DFT results

[HSE06 (relaxed in HSE06)] one Cl atom replacing one O atom in a-Ga2O3, mean over sites, Fermi level at the conduction band minimum, against ½Cl2 and ½O2 (remark: a learned potential made the glass; not checked against measurements): E_f (q = +1) = 3.66 eV, E_f (q = -1) = 3.49 eV
[transition-state theory on ωB97M-V//r2SCAN+rVV10] α-cristobalite SiO2(101) with single silanols (one OH per surface Si) at 4.9 per nm², reaction O-HfCl3* + H2O → O-HfCl2(OH)* + HCl (co-reactant's ligand exchange; following O-H* + HfCl4 → O-HfCl3* + HCl; the grafted Hf is bonded to one O and one OH of the surface), 1.63 nm² cell (remark: r2SCAN+rVV10 missed its lab check on barriers; the products lie above the transition state): lg(r/s⁻¹) per free surface site, gas → TS, 1 Torr, 200 °C = 2.9, lg(r/s⁻¹) per free surface site, gas → TS, 1 Torr, 300 °C = 3.0, lg(r/s⁻¹) per free surface site, gas → TS, 1 Torr, 400 °C = 3.0, log10 of the surface reaction rate constant in s⁻¹, starting from the adsorbed state, at 100 °C = 1.1, log10 of the surface reaction rate constant in s⁻¹, starting from the adsorbed state, at 200 °C = 3.8, log10 of the surface reaction rate constant in s⁻¹, starting from the adsorbed state, at 300 °C = 5.6
[DFT (r2SCAN)] antipolar orthorhombic (Pbca) HfO2 with Ca on 3.12% of the cation sites and compensating vacancies on 1.56% of the O sites, clamped to the polar phase's (111) plane at -3% biaxial strain, in its own lowest orientation, one quasi-random Hf31CaO63 cell (remark: not checked against measurements): relative energy (polar Pca2_1 film = 0) = -25.5 meV per formula unit
[ωB97M-V//ωB97X-D3(BJ)] gaseous Et2S, name: diethyl sulfide: S 3p contribution to the orbital from which the electron is removed in vertical ionisation = 87 %, H 1s contribution to the orbital from which the electron is removed in vertical ionisation = 6 %, C 2p contribution to the orbital from which the electron is removed in vertical ionisation = 5 %, rms radius of the hole orbital for vertical ionization = 1.5 Å